compound  symmetry  system  functional  remark  A_iso(¹⁹⁹Hg) [MHz]  anisotropic ¹⁹⁹Hg hyperfine constant b (A∥ = a + 2b) [MHz]
MgO  Fm-3m  Hg on Mg's site, charge -1, spin 1/2, about Oh symmetry, nucleus: Hg with 6 O at 2.36 Å, part of the defect and with the most spin  r²SCAN on HSE06 geometries  the isotropic part lacks core polarization  25541  0.00